With HISS, we obtain for the (S_Si + Ge_Si) complex in c-Si (total magnetic moment 1 μB for q = +1 and 0 μB for q = 0) (remark: such barriers missed their lab check, and real ones can be far lower) a classical electron capture barrier at charge +1 from the configuration coordinate diagram of 0.19 eV and an electron capture barrier from Marcus theory (initial charge state +1) of 0.08 eV.
With DD-r²SCAN, we obtain for the (P_Si + P_C) complex in 4H-CSi (C_h–Si_k site pair, total magnetization 0 μ_B (q = +2) and 1 μ_B (q = +1)) (remark: one charge is never the lowest (negative U); the pair isn't bound at some charges; from an extrapolated curve; such barriers missed their lab check, and real ones can be far lower) a classical electron capture barrier at charge +2 from the configuration coordinate diagram of 0.11 eV, an electron capture barrier from Marcus theory (initial charge state +2) of 0.02 eV and a Marcus barrier height for hole trapping at the defect with charge +1 of 1.41 eV.